Calculations on La2Fe5C4 (Fmmm) with r²SCAN yield a plasma energy of 2.56 eV, a vF,rms of 2.25 ×10⁵ m/s, a ρ·λ of 18.7 ×10⁻¹⁶ Ω m², a lowest plasma frequency ωp of 2.46 eV, a ħω_p (max) of 2.75 eV and a product of resistivity and electron mean free path along the most favourable axis of 17.9 ×10⁻¹⁶ Ω m².

With r²SCAN, we obtain for PtCu4Au3 (I4/mmm) a plasma energy of 6.87 eV, a vF,rms of 10.1 ×10⁵ m/s, a ρ·λ of 10.7 ×10⁻¹⁶ Ω m², a lowest plasma frequency ωp of 6.79 eV, a ħω_p (max) of 7.05 eV and a product of resistivity and electron mean free path along the most favourable axis of 10.3 ×10⁻¹⁶ Ω m².

With r²SCAN, we obtain for PdCuAg2 (Pmma) a plasma energy of 6.82 eV, a vF,rms of 9.95 ×10⁵ m/s, a ρ·λ of 10.9 ×10⁻¹⁶ Ω m², a lowest plasma frequency ωp of 6.55 eV, a ħω_p (max) of 7.21 eV and a product of resistivity and electron mean free path along the most favourable axis of 10.1 ×10⁻¹⁶ Ω m².

With r²SCAN, we obtain for Sr2RhZn4Ga3 (P-4m2) a plasma energy of 4.64 eV, a vF,rms of 6.41 ×10⁵ m/s, a ρ·λ of 15.3 ×10⁻¹⁶ Ω m², a lowest plasma frequency ωp of 2.33 eV, a ħω_p (max) of 5.44 eV and a product of resistivity and electron mean free path along the most favourable axis of 11.4 ×10⁻¹⁶ Ω m².

With r²SCAN, we obtain for Ca3InGa3 (C2/m) a plasma energy of 2.92 eV, a vF,rms of 4.20 ×10⁵ m/s, a ρ·λ of 25.6 ×10⁻¹⁶ Ω m², a lowest plasma frequency ωp of 2.46 eV, a ħω_p (max) of 3.60 eV and a product of resistivity and electron mean free path along the most favourable axis of 17.2 ×10⁻¹⁶ Ω m².

Calculations on BaAgGe (Imm2) with r²SCAN yield a plasma energy of 2.02 eV, a vF,rms of 4.92 ×10⁵ m/s, a ρ·λ of 64.2 ×10⁻¹⁶ Ω m², a lowest plasma frequency ωp of 1.65 eV, a ħω_p (max) of 2.26 eV and a product of resistivity and electron mean free path along the most favourable axis of 53.4 ×10⁻¹⁶ Ω m².

With r²SCAN, we obtain for SrPd5As3 (Cmcm) a plasma energy of 2.59 eV, a vF,rms of 3.68 ×10⁵ m/s, a ρ·λ of 29.2 ×10⁻¹⁶ Ω m², a lowest plasma frequency ωp of 2.09 eV, a ħω_p (max) of 3.13 eV and a product of resistivity and electron mean free path along the most favourable axis of 21.3 ×10⁻¹⁶ Ω m².

Calculations on Ni13Rh2 (P-1) with r²SCAN yield a plasma energy of 5.42 eV, a vF,rms of 3.57 ×10⁵ m/s, a ρ·λ of 7.73 ×10⁻¹⁶ Ω m², a lowest plasma frequency ωp of 5.25 eV, a ħω_p (max) of 5.63 eV and a product of resistivity and electron mean free path along the most favourable axis of 6.90 ×10⁻¹⁶ Ω m².